{"formula": "iridium", "sg": "Fm-3m", "case": "freestanding (110) thin film (t = 1.09 nm), 8 layers of atoms, upper face decorated with ordered chlorine adatoms (9.5 nm⁻²), J ∥ [001], T = 300 K", "xc": "PBEsol + non-self-consistent spin-orbit coupling on rescaled r2SCAN geometries", "remark": "not checked against measurements; functionals differ widely on its moments; the adsorbed atoms are so close that they probably repel and overlap; for the clean film: a lower magnetic state may have been missed", "ballistic conductance relative to the clean film along the same crystal direction": 0.933}
{"formula": "nickel monosilicide", "sg": "Pnma", "case": "freestanding (001) thin film (t = 0.84 nm), 12 atomic layers, Si termination top and bottom, bulk-truncated d12(Si–Ni) = 0.59 Å, ordered Cl adatoms (5.9 nm⁻²) on the top face only, 300 K, I ∥ [100]", "xc": "RPBE on rescaled r2SCAN geometries", "remark": "not checked against measurements; for the clean film: a slightly lower magnetic state may exist", "ballistic conductance relative to the clean film along the same crystal direction": 0.780}
{"formula": "MoP", "sg": "P-6m2", "case": "free-standing 0.8 nm thick (0001) film, 5 atomic layers, both faces Mo-terminated, with 5.5 N atoms/nm² adsorbed in an ordered layer on the top face, 300 K, current along [11-20]", "xc": "RPBE on rescaled r2SCAN geometries", "remark": "not checked against measurements; for the clean film: functionals differ widely on its moments", "ballistic conductance relative to the clean film along the same crystal direction": 0.408}
{"formula": "rhodium metal", "sg": "Fm-3m", "case": "freestanding (111) thin film (t = 1.1 nm), 5 layers of atoms, upper face decorated with ordered chlorine adatoms (8 nm⁻²), J ∥ [10-1], T = 300 K", "xc": "PBEsol on rescaled r2SCAN geometries", "remark": "not checked against measurements; the adsorbed atoms are so close that they probably repel and overlap; for the clean film: functionals differ widely on its moments", "ballistic conductance relative to the clean film along the same crystal direction": 0.811}